Q: What does HSE06 give for Cu8Co(001) surface in I4/mmm (3.6 Å slab)?
A: The magnetic moment is 0.24 μB per atom.

Q: What does r²SCAN give for Ni3PdCo in Imm2?
A: The magnetic moment is 0.89 μB per atom.

Task: estimate the r²SCAN result for a (110) film of AlCoVTi (roughly 8 angstroms thick).
Answer: magnetic moment 0.75 μB per atom

Q: What does r²SCAN give for Ga2CoIr(110) surface in P4/mmm (8.3 Å slab)?
A: The magnetic moment is 0.17 μB per atom.

Q: What does r²SCAN give for MoFr2OCl5(100) surface in I4mm (10.9 Å slab)?
A: The magnetic moment is 0.11 μB per atom.

Task: estimate the r²SCAN result for Rh2Cr(10-10) surface in P-62m (18.4 Å slab) (remark: doubtful).
Answer: magnetic moment 0.64 μB per atom

Task: estimate the PBEsol result for AlCu3Nb2(10-10) surface in P63/mmc (12.8 Å slab) (remark: doubtful: a missing or small moment may come from starting with too little spin, or none).
Answer: magnetic moment 0.00 μB per atom

Task: estimate the LDA result for TaRhCoZn in F-43m.
Answer: magnetic moment 0.00 μB per atom